At the r2SCAN level, an O atom (bonded to 1 In, 1 Ga and 2 Zn at 1.82 to 2.17 Å) in amorphous InGaZnO_x (In/Ga/Zn molar ratio 2/1/2) (quenched, defect-free, sample ID 1) (remark: such values missed their lab check; a learned potential made the glass) shows a nuclear quadrupole coupling constant C_Q of ¹⁷O of -1.81 MHz and a quadrupole asymmetry parameter η of 0.51. At the r2SCAN level, an O atom (bonded to 1 In and 3 Zn; 3.53 Å from the defect) at an O vacancy holding two H (charge +2; as one H on metal and a hydroxyl; the missing O was bonded to 2 In and 2 Zn; nearest metals Zn at 1.8 Å, Zn at 2.3 Å, In at 2.5 Å, In at 2.6 Å and Zn at 2.8 Å) in amorphous In-Zn-O with In:Zn = 1:3 (remark: such values missed their lab check; a learned potential made the glass) shows a nuclear quadrupole coupling constant C_Q of ¹⁷O of -2.55 MHz and a quadrupole asymmetry parameter η of 0.23.